Computed values

crystal & system & theory & remark & mean ICOHP for S-Mo pairs where the added S binds to 4 Mo [eV] & mean BO(S–Mo) by ICOBI, added S bonded to 4 Mo \\
\hline
S-covered Mo(211) at a coverage of 2.1 S atoms/nm², starting from the clean surface & surface unit cell of 0.97 nm² & r2SCAN+rVV10 & from a provisional projection; r2SCAN+rVV10's magnetism here may be an artefact & -2.41 & 0.38 \\